{"formula": "c-In₂O₃", "case": "substitutional rhodium impurity at the indium site, charge +1, spin 1/2, on the In site with 6 O at a mean 2.18 Å, about Ci symmetry, nucleus: In with 6 O at 2.13 to 2.27 Å, 3.34 Å from the atom with the most spin, mean of 2 alike", "xc": "HSE06", "remark": "the isotropic part lacks core polarization", "principal ¹¹⁵In hyperfine coupling constant of smallest magnitude [MHz]": -13.0, "A(¹¹⁵In) principal value (second largest in magnitude) [MHz]": -14.1, "principal ¹¹⁵In hyperfine coupling constant of largest magnitude [MHz]": -14.5}